Computed values

optB88-vdW//rev-vdW-DF2 run on reaction Ti(N(CH3)2)3(Cp)* → Ti(N(CH3)2)3* + (Cp)* on Si-terminated C54-TiSi2(111) precovered with 4.4 I per nm², surface cell area 1.82 nm² (remark: the same calculation in rev-vdW-DF2 missed its lab check on clean surfaces' barriers; the layer rearranges into a higher form than its reference, and a lower one may exist; only an estimate, as no saddle converged; it binds differently on the clean surface) finished: energy of the transition state less that on the clean surface, both relative to the gas = 0.78 eV
optB88-vdW//rev-vdW-DF2 run on reaction HI* → H* + I* on Ru(0001) precovered with 1.9 chd per nm², 1.59 nm² cell, chd: 1,3-cyclohexadiene (remark: the same calculation in rev-vdW-DF2 missed its lab check on clean surfaces' barriers; the clean surface's value is doubtful; the saddle is mainly another motion than the bond's breaking; the clean surface's cell may differ in width; the top lies below the separated reactants or products) finished: energy of the transition state less that on the clean surface, both relative to the gas = 0.00 eV
rev-vdW-DF2 run on N₂H₄* → 2 NH₂* on Cp-precovered Ir(111) (1.9 Cp/nm²), surface cell area 1.61 nm² (remark: this method missed its lab check on clean surfaces' barriers; the layer has a lower arrangement that the search missed; the clean surface's cell may differ in width) finished: energy of the transition state less that on the clean surface, both relative to the gas = 0.48 eV
RPBE//rev-vdW-DF2 run on the reaction Si3H8* → SiH3SiH2SiH2* + H* on Ni/Si-terminated NiSi(111) precovered with 8.6 CO per nm², 1.16 nm² cell (remark: the surface itself rearranges; the layer rearranges into a higher form than its reference, and a lower one may exist; the saddle is mainly another motion than the bond's breaking; it binds differently on the clean surface) finished: energy of the transition state less that on the clean surface, both relative to the gas = 1.48 eV
rev-vdW-DF2 run on the reaction WOCl4* → WOCl3* + Cl* on Si-terminated tetragonal WSi2(112) precovered with 5.6 I per nm², 1.24 nm² cell (remark: this method missed its lab check on clean surfaces' barriers; the layer has a lower arrangement that the search missed; the barrier may be too high, as the path starts above the reactants' lowest state; the saddle has no imaginary mode on a rigid slab; the surface itself rearranges; the layer rearranges into a higher form than its reference, and a lower one may exist; may include a further rebuilding of the surface; it binds differently on the clean surface; the clean surface's value is doubtful) finished: energy of the transition state less that on the clean surface, both relative to the gas = 2.06 eV
RPBE//rev-vdW-DF2 run on reaction Al(CH3)3* → Al(CH3)2* + CH3* on Al-terminated θ-CuAl2(001) precovered with 3.8 (Cp) per nm², surface cell area 1.83 nm² (remark: the barrier may be far too high, as the path may not begin at the reactant's lowest pose; the surface itself rearranges; the layer rearranges into a higher form than its reference, and a lower one may exist; the search may have missed a lower arrangement of the layer; it binds differently on the clean surface; the clean surface's cell may differ in width) finished: energy of the transition state less that on the clean surface, both relative to the gas = 2.16 eV
rev-vdW-DF2 run on SiH₂Cl–H bond-breaking step SiH₃Cl* → SiH₂Cl* + H* on Si-terminated CoSi₂(111) with 3.6 CO nm⁻² preadsorbed, surface cell area 1.12 nm² (remark: this method missed its lab check on clean surfaces' barriers; DFT didn't follow the whole path; the clean surface's value is doubtful; it binds differently on the clean surface) finished: energy of the transition state less that on the clean surface, both relative to the gas = 0.41 eV
RPBE//rev-vdW-DF2 run on elementary step H₂* → 2 H* on the Al/Sc-terminated (111) surface of Al₃Sc bearing 8.6 preadsorbed Cl per nm², surface cell area 1.16 nm² (remark: it binds differently on the clean surface) finished: energy of the transition state less that on the clean surface, both relative to the gas = 0.49 eV
optB88-vdW//rev-vdW-DF2 run on reaction Al(CH3)2Cl* → Al(CH3)2* + Cl* on Al-terminated γ-TiAl(110) precovered with 6.6 I per nm², surface cell area 1.37 nm² (remark: the same calculation in rev-vdW-DF2 missed its lab check on clean surfaces' barriers; the surface itself rearranges; the layer rearranges into a higher form than its reference, and a lower one may exist; may include a further rebuilding of the surface; it binds differently on the clean surface) finished: energy of the transition state less that on the clean surface, both relative to the gas = 0.79 eV
RPBE//rev-vdW-DF2 run on reaction chd* → cyclo[CH2CHCHCHCHCH]* + H* on Mo(110) precovered with 1.7 PhEt per nm², 1.75 nm² cell, PhEt: ethylbenzene, chd: 1,3-cyclohexadiene (remark: the layer rearranges into a higher form than its reference, and a lower one may exist; the search may have missed a lower arrangement of the layer; the clean surface's cell may differ in width) finished: energy of the transition state less that on the clean surface, both relative to the gas = 0.83 eV
optB88-vdW//rev-vdW-DF2 run on Ni(CO)₄* dissociation to Ni(CO)₃* + CO* on Ni-precovered NiAl(110) (Al/Ni termination, 22.4 Ni adatoms nm⁻²), surface cell area 0.94 nm² (remark: the same calculation in rev-vdW-DF2 missed its lab check on clean surfaces' barriers; the clean surface was searched harder than the layer; the clean surface's value is doubtful) finished: energy of the transition state less that on the clean surface, both relative to the gas = -0.61 eV
rev-vdW-DF2 run on the reaction SiH3N(CH3)2* → SiH2N(CH3)2* + H* on Si-terminated PtSi(011) (axes b < a < c) precovered with 6.3 Cl per nm², 1.58 nm² cell (remark: this method missed its lab check on clean surfaces' barriers; it binds differently on the clean surface) finished: energy of the transition state less that on the clean surface, both relative to the gas = 1.54 eV
r2SCAN+rVV10//rev-vdW-DF2 run on SiH₂I₂* → SiHI₂* + H* on Co/Si-terminated CoSi(100) with 1.3 iPr-amd per nm², 1.56 nm² cell, iPr-amd: N,N'-diisopropylacetamidinate (remark: the same calculation in rev-vdW-DF2 missed its lab check on clean surfaces' barriers; the slab's lower magnetic state isn't used; the clean surface's cell may differ in width; the clean surface's value is doubtful) finished: energy of the transition state less that on the clean surface, both relative to the gas = -0.16 eV
rev-vdW-DF2 run on MoO₂Br₂(ads) → MoOBr₂(ads) + O(ads) on Mo₃Si(110) (Si termination, Cl precoverage 7.4 nm⁻²), surface cell area 1.35 nm² (remark: this method missed its lab check on clean surfaces' barriers; the saddle has no imaginary mode on a rigid slab; the layer rearranges into a higher form than its reference, and a lower one may exist; it binds differently on the clean surface) finished: energy of the transition state less that on the clean surface, both relative to the gas = 1.93 eV
RPBE//rev-vdW-DF2 run on reaction SiN(CH3)2* → N(CH3)2* + Si* on Ru/Si-terminated CsCl-type RuSi(110) precovered with 6.2 C per nm², surface cell area 0.97 nm² (remark: the saddle has no imaginary mode on a rigid slab; the surface itself rearranges; the layer rearranges into a higher form than its reference, and a lower one may exist; may include a further rebuilding of the surface; the barrier may be too low, as DFT didn't follow the whole path; the saddle is mainly another motion than the bond's breaking) finished: energy of the transition state less that on the clean surface, both relative to the gas = 0.11 eV
rev-vdW-DF2 run on dissociation of Nb(CH₃)₃Cl₂* into Nb(CH₂)(CH₃)₂Cl₂* and H* on the Si-terminated NbSi₂(101̄2) surface precovered with 13.7 Si atoms/nm², surface cell area 1.53 nm² (remark: this method missed its lab check on clean surfaces' barriers; the layer has a lower arrangement that the search missed; it binds differently on the clean surface) finished: energy of the transition state less that on the clean surface, both relative to the gas = 1.66 eV